Compound & Symmetry & measured & Method & Result \\
\hline
ReSrO$_{4}$Cl & C2/m & - & HSE06 & theoretical band gap 3.49 eV \\
YbB$_{4}$O$_{7}$ & Pmn2$_{1}$ & - & r2SCAN & electron mass (along a) 0.64 m_e; electron mass (along c) 0.68 m_e; electron mass (along b) 0.74 m_e \\
Zn$_{4}$Pd$_{2}$Sr & P4$_{2}$/mnm & - & r2SCAN & colour CIELAB (L*) 81; colour CIELAB (a*) -1; colour CIELAB (b*) 8; colour CIELAB (C*) 8 \\
plutonium tetraboride (PuB$_{4}$) & P4/mbm & density 9.36 g/cm³ (tetragonal) & r2SCAN & shear modulus 170 GPa; Young's modulus 387 GPa; Poisson ratio 0.14; density 9.33 g/cm³; hydrostatic bulk modulus 179 GPa; universal anisotropy index 0.12 \\
Rh$_{3}$MnTi$_{2}$ & Cmmm & - & r2SCAN & elastic constant (C44) 84.0 GPa; elastic constant (C55) 88.8 GPa; elastic constant (C66) 95.8 GPa \\
PuLaN$_{3}$ & P-1 & - & r2SCAN & effective density of valence states at 300 K 9.1e+19 per cm³; distance to the next valence band of its spin 0.21 eV; distance to the valence top of the other spin 0.36 eV \\
Bi$_{6}$O$_{8}$S & R-3 & - & r2SCAN & theoretical least direct gap 2.67 eV; theoretical band gap with spin-orbit coupling 2.15 eV \\
Bi$_{2}$Au$_{9}$Sr & R-3m & - & r2SCAN & interband ε2 (0.5 eV) 73; interband ε2 (0.75 eV) 50; interband ε2 (1 eV) 43; interband ε2 (1.25 eV) 27; interband ε2 (1.5 eV) 24; interband ε2 (2 eV) 20 \\
Rh$_{7}$Sb & Fm-3m & - & r2SCAN & shear modulus 125 GPa; Young's modulus 323 GPa; Poisson ratio 0.29; density 12.1 g/cm³; hydrostatic bulk modulus 253 GPa; universal anisotropy index 0.40 \\
C$_{5}$H$_{9}$BCl$_{3}$CuNO$_{3}$ & Cc & - & r2SCAN+rVV10 & electrons per atom (filled shells, Cl 3p) 5.6; band centre from the valence band top (filled shells, Cl 3p) -1.87 eV \\
AuRbCsI & R3m & - & HSE06 & theoretical band gap 3.42 eV \\
La$_{4}$GeAs$_{2}$S & P2/m & - & r2SCAN+rVV10 & electrons per atom (filled shells, La 5d) 1.9; electrons per atom (filled shells, La 4f) 0.2; band centre from the Fermi level (filled shells, La 4f) -1.55 eV; electrons per atom (filled shells, Ge 4s) 1.4; band centre from the Fermi level (filled shells, Ge 4s) -7.19 eV; electrons per atom (filled shells, Ge 4p) 3.1 \\